Relaxed structures from a DFT study of interstitial B at the 30° Shockley partial in Ge (Fd-3m)

They can include metastable forms and reference structures, such as a clean host or a free molecule. Learned potentials proposed many of the starting structures, and made any amorphous part.

The defect in the dipole's cell (BGe576, charge -1), relaxed in r2SCAN:
577
Lattice="21.4749 -19.7064 0.976 20.3655 19.7064 -0.8394 0 0 16.0607" pbc="T T T"
Ge 12.516 9.43 -0.318
Ge 28.772 10.251 -0.288
Ge 17.225 6.142 -0.16
Ge 24.187 6.139 -0.152
Ge 26.492 6.963 -0.21
Ge 26.471 9.412 -0.207
Ge 14.859 10.235 -0.194
Ge 14.887 12.703 -0.152
Ge 17.278 3.684 -0.101
Ge 19.546 6.957 -0.138
Ge 19.527 9.415 -0.141
Ge 21.847 10.233 -0.145
Ge 21.855 12.692 -0.105
Ge 17.227 13.513 -0.098
Ge 24.17 13.514 -0.14
Ge 24.206 15.971 -0.068
Ge 17.294 15.974 -0.009
Ge 19.629 16.807 -0.003
Ge 12.931 -0.43 0.15
Ge 15.195 0.404 0.066
Ge 26.889 -2.858 0.229
Ge 12.968 -2.902 0.283
Ge 29.42 -6.853 0.432
Ge 10.748 -6.305 0.457
Ge 10.74 -3.897 0.458
Ge 8.411 -7.024 0.582
Ge 31.758 -5.868 0.642
Ge 6.142 -2.894 0.705
Ge 6.201 -0.408 0.882
B 32.046 -3.826 0.96
Ge 3.945 0.431 0.983
Ge 41.287 -0.425 1.123
Ge 34.016 -3.064 1.154
Ge 38.996 0.407 1.19
Ge 4.232 2.891 1.207
Ge 6.601 3.695 1.284
Ge 34.253 -0.53 1.406
Ge 6.652 6.164 1.369
Ge 34.564 3.757 1.499
Ge 34.584 6.196 1.536
Ge 8.999 6.955 1.581
Ge 32.266 2.975 1.692
Ge 29.958 7.002 1.654
Ge 29.943 9.442 1.686
Ge 11.369 10.265 1.676
Ge 9.596 -0.653 1.794
Ge 30.226 -0.527 1.799
Ge 11.431 2.813 1.753
Ge 13.752 3.673 1.831
Ge 27.712 3.692 1.815
Ge 13.711 6.139 1.754
Ge 27.666 6.148 1.78
Ge 16.042 6.955 1.834
Ge 16.033 9.417 1.826
Ge 25.313 10.228 1.812
Ge 25.313 12.678 1.847
Ge 18.455 2.86 1.93
Ge 25.417 2.86 1.893
Ge 20.768 3.679 1.925
Ge 20.711 6.135 1.877
Ge 23.024 6.955 1.859
Ge 23.002 9.409 1.857
Ge 18.361 10.234 1.867
Ge 18.382 12.696 1.91
Ge 20.706 13.518 1.916
Ge 23.247 -0.419 2.03
Ge 25.548 0.403 1.971
Ge 20.759 15.977 1.999
Ge 23.078 16.81 1.966
Ge 16.282 -0.421 2.126
Ge 11.744 0.385 2.13
Ge 18.581 0.406 2.077
Ge 18.758 -16.826 2.2
Ge 21.081 -15.989 2.178
Ge 21.137 -13.53 2.249
Ge 21.065 -3.693 2.196
Ge 28.199 -3.689 2.241
Ge 16.417 -2.878 2.217
Ge 23.375 -2.873 2.192
Ge 16.524 -12.694 2.306
Ge 23.465 -12.707 2.264
Ge 16.525 -10.244 2.33
Ge 23.487 -10.245 2.292
Ge 18.835 -9.423 2.29
Ge 25.818 -9.428 2.34
Ge 18.812 -6.968 2.274
Ge 25.81 -6.965 2.311
Ge 14.171 -6.169 2.342
Ge 21.125 -6.149 2.26
Ge 14.126 -3.714 2.287
Ge 30.642 -3.036 2.347
Ge 32.276 0.618 2.342
Ge 28.143 -6.148 2.392
Ge 9.579 -3.011 2.432
Ge 30.508 -10.262 2.511
Ge 11.896 -9.467 2.451
Ge 11.881 -7.027 2.477
Ge 32.875 -6.969 2.595
Ge 7.255 -6.217 2.61
Ge 7.275 -3.778 2.658
Ge 7.576 0.377 2.805
Ge 35.231 -6.207 2.86
Ge 35.401 -3.755 3.02
Ge 37.706 -2.904 3.028
Ge 2.829 -0.423 2.984
Ge 0.543 0.415 3.051
Ge 37.905 -0.439 3.21
Ge 35.638 0.37 3.28
Ge 7.798 2.827 3.273
Ge 35.699 2.86 3.45
Ge 10.177 6.086 3.627
Ge 33.427 6.999 3.561
Ge 10.169 3.589 3.687
Ge 31.1 3.861 3.659
Ge 31.091 6.271 3.671
Ge 12.515 6.932 3.742
Ge 12.527 9.411 3.708
Ge 28.788 10.234 3.723
Ge 28.954 0.318 3.822
Ge 28.888 2.821 3.785
Ge 26.505 6.964 3.795
Ge 26.477 9.416 3.804
Ge 14.869 10.214 3.839
Ge 14.944 2.855 3.882
Ge 21.947 2.86 3.939
Ge 17.267 3.677 3.916
Ge 24.251 3.679 3.899
Ge 17.216 6.136 3.858
Ge 24.198 6.136 3.858
Ge 19.538 6.955 3.878
Ge 19.525 9.414 3.874
Ge 21.845 10.236 3.87
Ge 14.904 12.677 3.888
Ge 21.862 12.695 3.91
Ge 17.235 13.507 3.935
Ge 24.179 13.52 3.872
Ge 24.226 15.978 3.944
Ge 26.662 -0.427 4.014
Ge 22.088 0.405 4.035
Ge 19.646 16.804 4.046
Ge 19.79 -0.417 4.071
Ge 15.066 0.402 4.113
Ge 17.328 15.967 4.052
Ge 22.216 -16.818 4.178
Ge 17.631 -15.989 4.233
Ge 24.557 -15.986 4.2
Ge 17.589 -3.698 4.224
Ge 24.601 -3.698 4.199
Ge 19.892 -2.872 4.188
Ge 26.939 -2.872 4.206
Ge 12.76 -0.456 4.228
Ge 17.671 -13.531 4.294
Ge 24.621 -13.523 4.276
Ge 19.986 -12.705 4.266
Ge 26.962 -12.709 4.342
Ge 19.997 -10.246 4.293
Ge 15.365 -9.429 4.346
Ge 22.318 -9.426 4.295
Ge 15.343 -6.978 4.337
Ge 22.299 -6.967 4.275
Ge 17.648 -6.153 4.282
Ge 24.623 -6.154 4.299
Ge 12.965 -2.904 4.303
Ge 13.066 -10.275 4.427
Ge 26.995 -10.238 4.364
Ge 29.357 -6.94 4.436
Ge 29.336 -9.424 4.49
Ge 10.699 -6.176 4.481
Ge 10.679 -3.713 4.49
Ge 31.77 -3.625 4.537
Ge 8.406 -7.024 4.598
Ge 31.712 -6.117 4.565
Ge 6.185 -2.923 4.712
Ge 6.397 -0.456 4.828
Ge 4.095 0.409 4.949
Ge 32.309 0.62 4.898
Ge 34.148 -2.877 4.951
Ge 41.238 -0.427 5.194
Ge 4.252 2.879 5.212
Ge 34.454 -0.428 5.273
Ge 38.953 0.414 5.271
Ge 6.614 3.682 5.28
Ge 6.658 6.153 5.375
Ge 34.584 3.762 5.473
Ge 34.591 6.2 5.543
Ge 32.288 2.973 5.575
Ge 9.004 6.943 5.595
Ge 29.952 7.009 5.714
Ge 29.941 9.446 5.725
Ge 11.355 10.265 5.682
Ge 30.246 -0.389 5.832
Ge 11.4 2.794 5.784
Ge 27.718 3.669 5.794
Ge 13.702 6.12 5.782
Ge 27.665 6.133 5.785
Ge 25.309 10.232 5.819
Ge 18.456 2.861 5.939
Ge 25.417 2.858 5.908
Ge 13.735 3.65 5.857
Ge 20.766 3.682 5.933
Ge 20.712 6.138 5.887
Ge 16.038 6.938 5.859
Ge 23.024 6.955 5.864
Ge 16.037 9.399 5.852
Ge 23.001 9.409 5.868
Ge 18.365 10.224 5.888
Ge 18.391 12.686 5.932
Ge 25.308 12.679 5.864
Ge 20.715 13.513 5.935
Ge 25.525 0.402 6.021
Ge 20.784 15.972 6.026
Ge 23.101 16.809 5.986
Ge 16.314 -0.422 6.088
Ge 23.23 -0.422 6.068
Ge 18.602 0.407 6.052
Ge 18.755 -16.819 6.227
Ge 21.079 -15.985 6.203
Ge 21.076 -3.693 6.199
Ge 16.414 -2.879 6.218
Ge 23.396 -2.876 6.185
Ge 21.135 -13.526 6.269
Ge 16.53 -12.69 6.314
Ge 23.461 -12.701 6.284
Ge 16.527 -10.24 6.343
Ge 23.485 -10.239 6.309
Ge 18.838 -9.421 6.305
Ge 18.812 -6.967 6.292
Ge 25.814 -6.956 6.326
Ge 14.176 -6.172 6.349
Ge 21.125 -6.149 6.274
Ge 14.127 -3.718 6.305
Ge 28.118 -3.662 6.288
Ge 11.568 0.357 6.254
Ge 11.895 -9.471 6.437
Ge 25.817 -9.422 6.358
Ge 11.885 -7.033 6.439
Ge 28.15 -6.133 6.406
Ge 30.454 -2.803 6.391
Ge 30.499 -10.277 6.531
Ge 32.85 -6.957 6.632
Ge 7.249 -6.223 6.631
Ge 9.547 -3 6.583
Ge 7.253 -3.786 6.708
Ge 35.198 -6.171 6.85
Ge 2.901 -0.422 6.949
Ge 7.388 0.415 6.932
Ge 35.248 -3.701 6.989
Ge 37.604 -2.893 7.021
Ge 0.615 0.417 7.029
Ge 9.525 -0.648 7.259
Ge 37.745 -0.42 7.26
Ge 7.762 2.849 7.309
Ge 35.44 0.44 7.373
Ge 35.652 2.907 7.476
Ge 33.432 7.005 7.573
Ge 10.152 3.594 7.711
Ge 31.152 3.701 7.657
Ge 10.166 6.089 7.65
Ge 31.136 6.162 7.676
Ge 12.515 9.426 7.724
Ge 28.772 10.252 7.737
Ge 28.861 2.894 7.817
Ge 12.506 6.942 7.757
Ge 26.487 6.97 7.788
Ge 26.47 9.417 7.807
Ge 14.858 10.231 7.842
Ge 29.063 0.446 7.855
Ge 14.961 2.853 7.898
Ge 21.934 2.86 7.947
Ge 17.278 3.68 7.932
Ge 24.236 3.686 7.904
Ge 17.227 6.136 7.877
Ge 24.185 6.14 7.868
Ge 19.548 6.954 7.895
Ge 19.531 9.412 7.895
Ge 21.85 10.232 7.888
Ge 14.881 12.702 7.885
Ge 21.86 12.69 7.931
Ge 17.222 13.514 7.937
Ge 24.173 13.514 7.893
Ge 26.756 -0.408 8.01
Ge 22.028 0.404 8.046
Ge 17.277 15.976 8.04
Ge 24.214 15.971 7.974
Ge 19.619 16.806 8.041
Ge 19.733 -0.419 8.089
Ge 15.194 0.404 8.097
Ge 22.234 -16.817 8.19
Ge 24.572 -15.988 8.206
Ge 17.576 -3.697 8.229
Ge 24.563 -3.686 8.224
Ge 19.875 -2.874 8.186
Ge 26.887 -2.86 8.246
Ge 12.931 -0.43 8.18
Ge 17.611 -15.989 8.254
Ge 17.66 -13.529 8.312
Ge 24.627 -13.526 8.286
Ge 19.978 -12.706 8.284
Ge 19.994 -10.247 8.309
Ge 22.315 -9.425 8.313
Ge 22.299 -6.966 8.29
Ge 17.637 -6.153 8.296
Ge 24.622 -6.147 8.314
Ge 12.968 -2.902 8.313
Ge 26.967 -12.719 8.353
Ge 13.051 -10.254 8.442
Ge 26.991 -10.246 8.379
Ge 15.36 -9.433 8.362
Ge 15.332 -6.982 8.354
Ge 29.328 -9.427 8.507
Ge 29.332 -6.941 8.457
Ge 10.749 -6.306 8.487
Ge 10.741 -3.898 8.488
Ge 31.668 -3.585 8.497
Ge 8.411 -7.024 8.61
Ge 31.668 -6.083 8.586
Ge 6.147 -2.894 8.743
Ge 6.203 -0.408 8.917
Ge 34.039 -2.843 8.977
Ge 3.947 0.43 9.02
Ge 41.286 -0.426 9.161
Ge 38.997 0.41 9.23
Ge 4.231 2.889 9.241
Ge 6.601 3.692 9.317
Ge 34.265 -0.389 9.396
Ge 6.648 6.16 9.403
Ge 34.56 3.763 9.525
Ge 34.583 6.201 9.565
Ge 8.997 6.947 9.616
Ge 32.25 3.006 9.716
Ge 29.955 7.014 9.68
Ge 29.944 9.45 9.714
Ge 11.344 10.286 9.699
Ge 9.599 -0.654 9.826
Ge 11.433 2.813 9.786
Ge 27.675 3.753 9.801
Ge 13.71 6.144 9.793
Ge 27.649 6.191 9.786
Ge 25.317 10.224 9.836
Ge 25.399 2.876 9.911
Ge 13.752 3.676 9.866
Ge 20.715 6.132 9.907
Ge 16.043 6.956 9.867
Ge 23.027 6.952 9.885
Ge 16.031 9.419 9.86
Ge 23.006 9.406 9.887
Ge 18.361 10.236 9.899
Ge 18.378 12.698 9.944
Ge 25.319 12.674 9.875
Ge 20.704 13.517 9.948
Ge 23.216 -0.414 10.042
Ge 30.076 -0.365 9.959
Ge 25.507 0.419 9.978
Ge 18.458 2.856 9.96
Ge 20.769 3.676 9.953
Ge 20.747 15.976 10.04
Ge 23.072 16.808 10.004
Ge 18.583 0.403 10.104
Ge 18.758 -16.822 10.235
Ge 21.081 -15.989 10.212
Ge 21.034 -3.695 10.204
Ge 16.422 -2.879 10.244
Ge 23.33 -2.869 10.183
Ge 16.283 -0.423 10.155
Ge 11.747 0.385 10.162
Ge 21.136 -13.53 10.281
Ge 16.524 -12.692 10.337
Ge 23.463 -12.708 10.296
Ge 23.481 -10.246 10.324
Ge 18.835 -9.424 10.319
Ge 18.81 -6.97 10.302
Ge 25.797 -6.963 10.344
Ge 21.121 -6.15 10.286
Ge 14.129 -3.713 10.316
Ge 28.069 -3.669 10.307
Ge 16.524 -10.242 10.36
Ge 25.811 -9.428 10.373
Ge 14.173 -6.168 10.372
Ge 28.125 -6.136 10.43
Ge 30.387 -2.791 10.4
Ge 32.231 0.653 10.351
Ge 11.898 -9.465 10.482
Ge 11.883 -7.026 10.507
Ge 9.586 -3.011 10.465
Ge 30.493 -10.272 10.55
Ge 7.259 -6.22 10.641
Ge 32.829 -6.93 10.651
Ge 7.283 -3.78 10.691
Ge 7.58 0.378 10.838
Ge 35.186 -6.165 10.858
Ge 35.201 -3.699 10.997
Ge 37.582 -2.903 11.031
Ge 2.827 -0.425 11.02
Ge 0.54 0.414 11.087
Ge 37.872 -0.443 11.233
Ge 35.608 0.385 11.342
Ge 7.801 2.829 11.306
Ge 35.684 2.872 11.486
Ge 33.43 7.004 11.594
Ge 10.172 3.592 11.719
Ge 31.089 3.891 11.688
Ge 10.177 6.091 11.662
Ge 31.09 6.294 11.701
Ge 12.508 9.452 11.746
Ge 28.796 0.554 11.83
Ge 28.82 2.985 11.798
Ge 12.508 6.959 11.772
Ge 26.501 6.975 11.824
Ge 26.478 9.422 11.835
Ge 28.791 10.235 11.756
Ge 14.948 2.853 11.913
Ge 17.272 3.676 11.947
Ge 24.246 3.686 11.93
Ge 17.219 6.136 11.888
Ge 24.197 6.141 11.889
Ge 19.542 6.953 11.908
Ge 19.528 9.413 11.904
Ge 14.855 10.242 11.855
Ge 21.848 10.232 11.899
Ge 14.875 12.711 11.899
Ge 21.863 12.692 11.939
Ge 24.182 13.513 11.902
Ge 26.585 -0.391 12.03
Ge 21.945 2.861 11.969
Ge 17.213 13.518 11.955
Ge 24.23 15.973 11.973
Ge 19.787 -0.418 12.101
Ge 15.072 0.4 12.145
Ge 22.082 0.406 12.065
Ge 17.24 15.979 12.068
Ge 19.587 16.805 12.063
Ge 22.214 -16.819 12.212
Ge 24.555 -15.986 12.232
Ge 24.48 -3.694 12.208
Ge 19.892 -2.873 12.218
Ge 26.761 -2.849 12.205
Ge 17.623 -15.991 12.265
Ge 17.666 -13.533 12.326
Ge 24.618 -13.524 12.308
Ge 19.981 -12.708 12.298
Ge 19.991 -10.249 12.325
Ge 22.31 -9.429 12.328
Ge 22.288 -6.971 12.307
Ge 17.65 -6.153 12.312
Ge 24.607 -6.151 12.331
Ge 17.591 -3.698 12.254
Ge 12.973 -2.904 12.335
Ge 12.764 -0.456 12.26
Ge 26.958 -12.709 12.375
Ge 26.987 -10.238 12.398
Ge 15.367 -9.426 12.378
Ge 15.345 -6.976 12.368
Ge 13.07 -10.271 12.459
Ge 29.326 -9.421 12.526
Ge 29.331 -6.936 12.471
Ge 10.702 -6.176 12.513
Ge 10.686 -3.713 12.522
Ge 31.616 -3.563 12.5
Ge 8.41 -7.024 12.63
Ge 31.658 -6.06 12.623
Ge 6.188 -2.924 12.742
Ge 6.398 -0.456 12.858
Ge 32.244 0.615 12.905
Ge 34.015 -2.867 13.02
Ge 4.097 0.411 12.979
Ge 41.217 -0.427 13.221
Ge 4.255 2.881 13.243
Ge 34.384 -0.432 13.318
Ge 38.926 0.404 13.301
Ge 6.616 3.687 13.311
Ge 6.661 6.16 13.406
Ge 34.566 3.747 13.515
Ge 32.263 2.964 13.597
Ge 34.585 6.189 13.579
Ge 9.005 6.955 13.627
Ge 30.068 -0.269 13.703
Ge 11.34 10.326 13.725
Ge 11.402 2.795 13.815
Ge 13.701 6.128 13.805
Ge 27.655 6.17 13.831
Ge 29.954 7.013 13.754
Ge 29.944 9.45 13.76
Ge 25.406 2.873 13.946
Ge 13.736 3.655 13.882
Ge 27.692 3.723 13.851
Ge 20.715 6.136 13.919
Ge 16.035 6.949 13.88
Ge 23.028 6.954 13.899
Ge 16.03 9.414 13.869
Ge 23.002 9.408 13.901
Ge 18.361 10.23 13.91
Ge 25.313 10.225 13.857
Ge 25.309 12.673 13.898
Ge 18.461 2.86 13.972
Ge 20.771 3.68 13.969
Ge 18.383 12.692 13.95
Ge 20.709 13.514 13.956
Ge 20.765 15.974 14.033
Ge 23.089 16.808 14.001
Ge 30.068 -2.658 14.138
Ge 16.32 -0.423 14.122
Ge 23.215 -0.418 14.107
Ge 18.61 0.406 14.089
Ge 25.502 0.417 14.067
Ge 21.069 -15.989 14.234
Ge 21.06 -3.693 14.243
Ge 27.895 -3.688 14.23
Ge 23.369 -2.872 14.238
Ge 18.742 -16.827 14.259
Ge 21.129 -13.53 14.3
Ge 16.523 -12.696 14.347
Ge 23.456 -12.704 14.315
Ge 23.479 -10.243 14.342
Ge 18.834 -9.425 14.338
Ge 18.809 -6.969 14.324
Ge 21.121 -6.15 14.309
Ge 14.134 -3.716 14.34
Ge 16.424 -2.879 14.254
Ge 11.57 0.358 14.284
Ge 16.523 -10.244 14.376
Ge 25.809 -9.424 14.392
Ge 25.801 -6.961 14.362
Ge 14.179 -6.171 14.381
Ge 28.132 -6.135 14.446
Ge 11.898 -9.468 14.47
Ge 11.888 -7.031 14.471
Ge 30.503 -10.261 14.565
Ge 9.549 -3 14.612
Ge 32.817 -6.877 14.712
Ge 7.249 -6.224 14.662
Ge 7.255 -3.787 14.737
Ge 35.187 -6.159 14.875
Ge 2.897 -0.423 14.973
Ge 7.389 0.416 14.96
Ge 35.165 -3.702 15.075
Ge 37.54 -2.898 15.068
Ge 0.61 0.418 15.051
Ge 9.526 -0.647 15.287
Ge 37.714 -0.427 15.291
Ge 7.764 2.85 15.338
Ge 35.39 0.385 15.439
Ge 35.628 2.866 15.517
Ge 33.431 7.003 15.606
Ge 10.152 3.597 15.739
Ge 31.154 3.687 15.696
Ge 10.168 6.092 15.678
Ge 31.139 6.151 15.711
Ge 28.858 2.9 15.849
Ge 12.507 6.946 15.78
Ge 31.589 -2.145 15.933
Ge 29.064 0.459 15.864
Ge 14.962 2.854 15.925
Ge 26.763 -0.402 16.04
Ge 21.939 2.859 15.988
Ge 24.242 3.685 15.952
Ge 19.741 -0.419 16.131
Ge 22.038 0.403 16.096
Ge 22.235 -16.814 16.217
Ge 24.575 -15.98 16.235
Ge 19.885 -2.874 16.239
Ge 17.589 -16.007 16.285
Ge 17.651 -13.543 16.343
Ge 24.636 -13.515 16.315
Ge 19.971 -12.714 16.315
Ge 19.991 -10.252 16.341
Ge 22.312 -9.428 16.345
Ge 22.298 -6.967 16.323
Ge 17.638 -6.152 16.33
Ge 17.583 -3.696 16.272
Ge 24.566 -3.683 16.275
Ge 26.98 -12.696 16.382
Ge 27.018 -10.215 16.409
Ge 15.36 -9.434 16.394
Ge 15.333 -6.982 16.387
Ge 24.62 -6.145 16.351
Ge 13.051 -10.255 16.474
Ge 29.361 -9.362 16.532
